| crystal | symmetry | case | method | remark | result |
|---|---|---|---|---|---|
| amorphous Ga-Zn-O with Ga:Zn = 1:1 | - | H atom (neighbours Zn at 2.08 Å (which has 3 O); nearest O at 2.37 and 2.62 Å; H at 0.764 Å) at an O vacancy holding two H (charge +1; as H2; the missing O was bonded to 2 Ga and 2 Zn; nearest metals Ga at 1.9 Å, Zn at 2.4 Å, Zn at 3.0 Å, Zn at 3.0 Å and Ga at 3.1 Å) | LAK on r2SCAN geometries | not checked against measurements; a learned potential made the glass; this form is never the stable one in HSE06 | isotropic hyperfine coupling a_iso(¹H) 58.7 MHz; principal ¹H hyperfine coupling constant of least magnitude 57.2 MHz; principal value of A(¹H) with the second-largest magnitude 57.8 MHz; strongest principal hyperfine coupling to the hydrogen-1 nucleus 61.1 MHz |
| amorphous HfO2 with 6.7 OH per nm² | - | inhibitor layer of butyl(dimethylamino)dimethylsilane (bound by SiMe2(nBu)(NMe2) + H* → SiC6H15* + C2H7N), 1.19 nm² cell | r2SCAN+rVV10 | this method missed its lab check on layers' densities and losses; one patch of a glass that a learned potential made | ΔE_rxn per added molecule, 0 → 0.8 nm⁻² -1.43 eV; ΔE_rxn per added molecule, 0.8 → 1.7 nm⁻² -1.18 eV; ΔE_rxn per added molecule, 1.7 → 2.5 nm⁻² -0.94 eV; ΔE_rxn per added molecule, 2.5 → 3.3 nm⁻² -0.34 eV |
| an extra Zn atom in hydrogenated amorphous silicon nitride (SiN:H) with 20% H | - | charge 0, mean over cells | r2SCAN+rVV10 on r2SCAN geometries | not checked against measurements; the glass is a bond-switching model; a lower path may be missing; the guest binds to a flaw of the glass in some cells | diffusion barrier for 10 Å of travel starting at the global-minimum site 2.33 eV |
| single substitutional Cl impurity in the surface plane of Ru(0001) | - | Cl relaxes off the site | BEEF-vdW on rescaled rev-vdW-DF2 geometries | the same calculation in rev-vdW-DF2 missed its lab check on pure metals | substitution energy of Cl for Ru (Cl referenced to gas-phase HCl minus ½ H2, Ru to solid Ru) -0.17 eV; segregation energy ΔE_seg referenced to a like site 4.2 Å beneath the surface (negative values favour this site) -4.62 eV |
| adsorbate-free Mo(110) | - | C atom (in C4O4W; bonded to O and W, and to 3 Mo of the surface; one of 3 alike) of the adsorbed product of the step W(CO)5* → W(CO)4* + CO* (earlier: W(CO)6 dissociates at its bond to CO), coverage 0.89 per nm² | PBEsol ΔSCF on r2SCAN+rVV10 geometries | its lab check passed, but had no case like this; the product may have lower forms | BE(C 1s) relative to the Fermi edge with single-line experimental calibration 284.83 eV |
| methylated amorphous SiO2 as a model for SiOCH, with 2.8 Si–CH3 nm⁻² and 1.4 OH nm⁻² | - | reaction O-H* + HfCp2Cl2 → O-Hf(C5H5)2Cl* + HCl (HfCp2Cl2 = dichlorobis(cyclopentadienyl)hafnium), 1.45 nm² cell | ωB97M-V//r2SCAN+rVV10 | r2SCAN+rVV10 missed its lab check on barriers; one patch of a glass that a learned potential made; the slab may have a lower form | Ea from the adsorbed state 0.68 eV; ΔETS (vs. separated reactants) -0.29 eV |
| adsorbate-free Co(0001) | - | surface Co atom (bonded to 9 Co, and to S of the adsorbate; 0.1 Å above the adsorbate-free surface's top heavy atom; one of 2 alike) beside reacted BuSH (split into C4H9S (on Co) and H (on Co)), coverage 1.19 per nm² | r2SCAN ΔSCF on r2SCAN+rVV10 geometries | its lab check passed, but had no case like this; its calibration, in a metal, may not carry over; other products may be lower; about the mean of a spin-split line | BE(Co 2p3/2) relative to the Fermi edge with single-line experimental calibration 778.29 eV |
| non-crystalline In–Ga–Zn oxide with [In]:[Ga]:[Zn] = 1:1:2 | - | In atom (bonded to 5 O; 2.46 Å from the defect) at interstitial H (charge -1; as a hydroxyl; nearest metals Zn at 2.3 Å, In at 2.5 Å, In at 2.8 Å, Zn at 2.8 Å and Ga at 3.1 Å) | LAK on r2SCAN geometries | such values missed their lab check, which had only other elements; a learned potential made the glass; it may ionize in a larger cell; metals trap two of the electrons, and in HSE06 such forms are almost never as stable as charge +1; includes a lasting rearrangement of the glass | ¹¹⁵In C_Q 266 MHz |
| the aqueous cleavage of the Ga-As bond of Ga(OH)2(H2O)-AsH2 (a cluster model of GaAs) by HF | - | 3 further explicit waters, etchant at 1 mol/L, a path on which the metal first binds the new group | ωB97M-V/SMD//B3LYP-D4 | this method missed its lab check; the metal has fewer neighbors than in many solids, so may react far more easily than its film; the metal may hold too few waters; ωB97M-V's barriers on metals are below measured ones | Gibbs free energy barrier at 25 °C (largest rise from the reactants or any preceding minimum) 80.5 kJ/mol; log10 of the pseudo-first-order Eyring rate constant per bond in s⁻¹ at 25 °C and 1 mol/L etchant -1.3 |
| gas-phase dissociative ionization e⁻ + GaH(OEt) → Ga(OEt) + H⁺ + 2 e⁻ | - | - | r2SCAN-D4//ωB97X-D3(BJ) | not checked against measurements | thermodynamic threshold (T = 0 K) 14.81 eV |
| clean (-111) face of ZrO2 in the monoclinic phase | - | Hf atom (in C6H18HfN3; bonded to 3 N, and to 3 O of the surface) of the adsorbed product of the step Hf(NMe2)4 → Hf(NMe2)3* + NMe2*, coverage 0.75 per nm² | r2SCAN ΔSCF on r2SCAN+rVV10 geometries | its lab check passed, but had no case like this; its calibration, in a metal, may not carry over; the product may have lower forms; less sure for a transition metal in a compound | Hf 4f7/2 BE (vs. E_vac of the adsorbate-free surface, one-point calibration to experiment) 20.92 eV |
| reaction OsO2F(g) + e⁻ → OsOF⁻(g) + O(g) | - | - | PBE0-D3(BJ)//ωB97X-D3(BJ) | not checked against measurements | thermodynamic threshold (T = 0 K) 3.39 eV |
| Si–Si bond rupture in aqueous medium with OH⁻ as the etching species (silicon represented by the cluster SiH2(OH)–Si(SiH3)3) | - | 3 further explicit waters, etchant at 1 mol/L, associative path | ωB97M-V/SMD//B3LYP-D4 | this method missed its lab check | gas-phase ΔEel part of the activation Gibbs energy at 25 °C 32.3 kJ/mol; continuum solvation contribution to the Gibbs energy of activation at 25 °C 19.7 kJ/mol; ΔZPE‡ at 25 °C -2.2 kJ/mol; thermal enthalpy term ΔH‡_therm of the Gibbs energy of activation at 25 °C -5.7 kJ/mol; −TΔ‡S (25 °C) 15.1 kJ/mol |
| N1 Ti1 | Fm-3m, no. 225 | Cl hopping between interstitial positions, at rest Cl takes a site of N and pushes that atom out, under 1 bar each of HCl and H2, as if the solution stayed dilute and no compound formed | PBEsol + harmonic transition-state theory on rescaled r2SCAN geometries and vibrations | not checked against measurements; the small cell strains the interstitial, raising its energy; the small cell strains the saddle, raising its energy | log10 permeability in atoms/(m·s) at 100 °C -145.1; log10 permeability in atoms/(m·s) at 400 °C -72.8; log10 permeability in atoms/(m·s) at 800 °C -39.3 |
| freestanding Hf0.5Zr0.5O2 membrane with (001) faces and 2 cation layers, derived from the tetragonal P42/nmc polymorph | - | indexed on a 3.6 × 3.6 × 5.2 Å cell, Hf and Zr in alternate planes, with 2 × (O replaced by 2 F) on each face per 26 Å² cell | one-shot HSE06 on r2SCAN+rVV10 orbitals and geometries | not checked against measurements | relative energy of the parent bulk polymorph, referenced to bulk monoclinic P21/c 125.5 meV per cation |
| Pca2₁ Hf0.5Zr0.5O2 with 6.25% Lu on cation sites, compensated by vacancies on 1.56% of O sites | - | stress-free, one quasi-random Hf15Zr15Lu2O63 cell | LDA | - | mean static relative permittivity at constant strain 22.5; εa at fixed strain (static, long axis) 19.8; static dielectric constant along b at fixed strain 24.2; εc at fixed strain (static, polar axis) 23.6 |
| Pca2₁ Hf0.5Zr0.5O2 with 6.25% Al on cation sites, compensated by vacancies on 1.56% of O sites | - | clamped to the polar phase's (111) plane at +3% biaxial strain, in its own lowest orientation, one quasi-random Hf15Zr15Al2O63 cell | HSE06 on r2SCAN+rVV10 geometries | not checked against measurements; the best-oriented polar phase is strongly distorted | relative energy ΔE (vs. monoclinic film) 38.1 meV per formula unit |
| amorphous In-Zn-O with In:Zn = 1:5 | - | O atom (bonded to 4 Zn at 1.93 to 2.00 Å) (the lower in coupling of 2 such), defect-free, quenched sample 1 | HSE06 on r2SCAN geometries | such values missed their lab check; a learned potential made the glass | ¹⁷O QCC (C_Q) -2.33 MHz |
| gaseous diisopropylamine (HNiPr2) | - | C atom (bonded to H, N and 2 C; one of 2 alike), isolated molecule | HSE06 ΔSCF on r2SCAN+rVV10 geometries | - | vacuum-referenced C 1s core-level binding energy calibrated against one experimental peak 291.20 eV; C 1s binding energy shift relative to C bonded to 4 H in gas-phase CH4 0.36 eV |
| regular O site near the interface between amorphous In3GaZn2O8 and amorphous HfO2 on top of it | - | 1.1 Å into the amorphous HfO2 from interface 1, total charge +1, reaction: O-H → H on another O, sought towards the channel's middle | r2SCAN | one path at one site in one model; an end point may not be fully relaxed; not checked against measurements | ETS − EIS 1.06 eV; Ea,rev 0.47 eV; ΔE_rxn 0.59 eV |
| H2/θ-TaN(0001), bare Ta termination | - | coverage 1.12 per nm², reacted: split into 2 × H (on Ta), 1 H-H bond opened | vdW-DF2 | the same calculation in r2SCAN+rVV10 missed its lab check; the surface is metastable, as it has a lower form | adsorption energy of the reacted state relative to the gas-phase molecule (negative if exothermic) -2.17 eV |
| electron-impact fragmentation of PH(NH2) gas into the cation P(NH2)⁺ and the atomic anion H⁻ | - | - | ωB97M-V//ωB97X-D3(BJ) | not checked against measurements; a structure keeps a stray imaginary mode | thermodynamic threshold (T = 0 K) 9.88 eV |
| Al | Fm-3m, no. 225 | close-packed A-step edge (square microfacet) on the (111) face, unreconstructed, one layer high, from the vicinal (112) surface with terraces 6.6 Å wide | r2SCAN+rVV10 on rescaled PBEsol geometries | such dipoles came out smaller than the few measured ones | step dipole per period along the edge (positive values lower the work function) -0.063 D |
| gas-phase dissociative ionization e⁻ + Htfac → CH3C(O)CHCCF3⁺ (as loosely held pieces) + OH + 2 e⁻ | - | parent molecule: trifluoroacetylacetone (enol) | r2SCAN-D4//ωB97X-D3(BJ) | - | thermodynamic threshold (T = 0 K) 12.93 eV |